Task: estimate the PBEsol with a finer k-mesh on r²SCAN+rVV10 geometries result for a ferroelectric Pca2_1 Hf₀.₅Zr₀.₅O₂(001) film sandwiched between Ti-terminated TiN(111) electrodes under short-circuit conditions (8 cation planes thick, ordered alloy, rock-salt TiN strained to fit the film, abrupt single-domain model, polarization counted from cubic fluorite, polarized from bottom to top, with one added O atom between cation planes 6 and 7 from the bottom, one per 79 Å², neutral cell) (remark: not checked against measurements; the film became distorted at an interface).
Answer: formation energy of the added O (relative to O2 at 0 K, uncorrected) -4.34 eV

Q: What does RPBE on r²SCAN+rVV10 geometries give for a shorted metal-ferroelectric-metal structure of Pca2_1 Hf₀.₅Zr₀.₅O₂(001) with W(110) as top and bottom electrodes (8 cation planes, ordered alloy, bcc W strained to fit, abrupt single-domain slab, polarization taken from cubic fluorite, bottom to top, O interstitial sitting between cation planes 7 and 8 from the bottom, one per 79 Å², neutral cell) (remark: not checked against measurements)?
A: The formation energy of the added O (relative to O2 at 0 K, uncorrected) is -1.75 eV.